crystal & case & theory & remark & work function of the unfunctionalized surface [eV] \\
\hline
bare Cu(111) substrate & ordered monolayer of the thiol C11H24S (R-SH → RS* + ½ H2, R = undecyl), 3.64 molecules per nm², 1 per cell & rev-vdW-DF2 & not checked against measurements & 5.07 \\